Calculated properties

CdGeSe3 (space group C2221) | HSE06 hybrid DFT | computed min. direct gap 2.40 eV
Y2Sn2O5S2 (space group I4/mmm) | r²SCAN+rVV10, averaged at 300 K | ⟨mh*⟩ 0.82 mₑ
Tl3AlSi2Te6 (space group P-31c) | r²SCAN+rVV10 | computed band gap 1.0 eV
TaVO4 (space group Cmmm) | r²SCAN+U | mass density 7.36 g/cm³ | decomposition energy ΔEd (compound minus competing phases) 39 meV atom⁻¹
CuCd2AlTe4 (space group I-4) | HSE06 with spin-orbit coupling | offset of the lowest direct bandgap above the fundamental bandgap (HSE06 hybrid functional with spin–orbit interaction) 0.00 eV | Eg(HSE06) − Eg(HSE06+SOC) 0.25 eV
Ta2Mo4C3N3 (space group Imm2) | r2SCAN meta-GGA | B0 364 GPa
Nd3Sc2Ga3O12 (space group Ia-3d) | r2SCAN meta-GGA (remark: 4f moments left out) | net magnetic moment μ 0.0 μB/atom
Ta7O16(BO3) (space group Pm) | HSE06 hybrid DFT | net magnetic moment μ 0.0 μB/atom
SiPo2 (space group P21/c) | r2SCAN meta-GGA | net magnetic moment μ 0.0 μB/atom
tangeite (CaCuVO4(OH)) | r2SCAN meta-GGA | B0 87 GPa
cinnabar-type mercury(II) telluride, temperature: 300, bands: hse06, carriers: electrons, doping: 19 | phonons at Γ and the response to a field (r²SCAN+rVV10) | static relative permittivity supplied to AMSET 32.7 | effective polar-mode energy Epo 9 meV
Sn2MoS2 (space group Amm2) | vdW-DF-cx | average volume per atom 21 Å³/atom